DFT results

PBEsol (partly with r2SCAN force constants) + T-matrix and Boltzmann transport predicts that interstitial H in MgO [Fm-3m] (charge -1, no free-carrier scattering, 1e20 defects/cm³) (remark: the same calculation in r2SCAN missed its lab check on dopants that give free carriers; the defect's scattering is probably a little low) has a mean defect scattering rate of 2 THz phonons of 8.0 ns⁻¹, a mean defect scattering rate of 3 THz phonons of 48 ns⁻¹, a mean defect scattering rate of 4 THz phonons of 130 ns⁻¹, a mean defect scattering rate of 6 THz phonons of 290 ns⁻¹, a mean defect scattering rate of 8 THz phonons of 130 ns⁻¹ and a mean defect scattering rate of 12 THz phonons of 150 ns⁻¹.

PBEsol predicts that LaScO3 with the perovskite structure ((110) film at +2% biaxial strain, space group Pnma) (remark: not checked against measurements) has a strain energy referenced to the fully relaxed, stress-free cell of 26.3 meV per formula unit and an average in-plane stress σ_avg (> 0 for tension) of 3.7 GPa.

harmonic transition-state theory on r2SCAN+rVV10//rev-vdW-DF2 gives the reaction Al(Me-amd)* → Al* + Me-amd* on Al/Rh-terminated RhAl(110) (Me-amd: N,N'-dimethylacetamidinate) (remark: the same calculation in rev-vdW-DF2 missed its lab check on barriers; DFT didn't follow the whole path) a log10 k_fwd (s⁻¹) at 200 °C of -4.9, a log10 k_fwd (s⁻¹) at 300 °C of -2.2, a log10 k_fwd (s⁻¹) at 400 °C of -0.4 and a log10 of the reverse rate constant in s⁻¹ at 300 °C, per site at unit coverages of 8.8.

PBE0-D3(BJ)//ωB97X-D3(BJ) predicts that the gas-phase dissociative ionization e⁻ + SiF(OMe)3 → SiF(OMe)2 + OCH3⁺ (rearranged) + 2 e⁻ (remark: not checked against measurements) has a thermochemical onset at 0 K of 12.39 eV.